{"formula": "VSnMgF6", "sg": "P-31c", "xc": "r²SCAN+U", "G-modulus [GPa]": 24.1, "modulus of elasticity [GPa]": 65.1, "Poisson ratio": 0.35, "crystallographic density Dx [g cm⁻³]": 4.03, "bulk modulus (K) [GPa]": 70.5, "universal anisotropy": 0.96}
{"formula": "Ba3YGa2O8", "sg": "C2/m", "xc": "r2SCAN", "depth of the opposite-spin VBM below the overall VBM [eV]": 0.01, "opposite-spin conduction band edge above the CBM [eV]": 2.91}
{"formula": "W2EuNaO8", "sg": "I-4", "xc": "HSE06", "calculated direct band gap [eV]": 3.11}
{"formula": "BeNa2Te2", "sg": "Ibam", "xc": "r²SCAN+rVV10", "conduction-band density-of-states effective mass [m_e]": 1.1, "CB effective density of states at 300 K [cm⁻³]": 2.9e+19, "energy separation to the next conduction band [eV]": 0.73, "mh* [m_e]": 1.3, "density-of-states mass md* for holes [m_e]": 2.9, "300 K effective density of valence-band states NV [cm⁻³]": 1.2e+20}
{"formula": "6H-perovskite Ir2ZrBa3O9", "xc": "r2SCAN", "real part of the dielectric function at 633 nm": 8.7, "optical dielectric constant (imaginary part, 633 nm)": 2.4}
{"formula": "Ru4VZr3", "sg": "P4/mmm", "xc": "r2SCAN", "maximum spin moment within an atomic sphere [μB]": 1.10}
{"formula": "β-CoB4O7", "xc": "r²SCAN+U", "maximum spin moment within an atomic sphere [μB]": 2.61}
{"formula": "CdFr2H4", "sg": "Pnma", "xc": "r2SCAN", "energy above the convex hull [meV atom⁻¹]": 0.0, "crystallographic density Dx [g cm⁻³]": 5.37, "formation enthalpy with spin-orbit coupling [eV atom⁻¹]": -0.223}
{"formula": "PuLa3Cs3O8", "sg": "R-3m", "xc": "r²SCAN+U", "calculated direct band gap [eV]": 2.00, "calculated band gap with SOC [eV]": 1.79}
{"formula": "Ru3VTa2", "sg": "Cmmm", "xc": "r2SCAN", "Ta 5d partial density of states at the Fermi level per eV per Ta atom": 0.81, "V 3d partial density of states at the Fermi level per eV per V atom": 1.41, "Ru 4d partial density of states at the Fermi level per eV per Ru atom": 0.62}
{"formula": "RbKSi2O5", "sg": "P21/c", "xc": "r2SCAN", "Rb-site Vzz [×10²¹ V/m²]": -3.17, "EFG asymmetry (Rb)": 0.90, "modulus of the rubidium nuclear quadrupole coupling e²Qq/h [MHz]": 10.2, "highest zero-field quadrupole resonance frequency of the Rb nuclei [MHz]": 5.75, "K-site Vzz [×10²¹ V/m²]": 2.57, "EFG asymmetry (K)": 0.16}
{"formula": "Na2NbSe3", "sg": "P-1", "xc": "r2SCAN", "energy above the convex hull [meV atom⁻¹]": 33, "energy of cohesion [eV atom⁻¹]": 3.84, "crystallographic density Dx [g cm⁻³]": 4.59}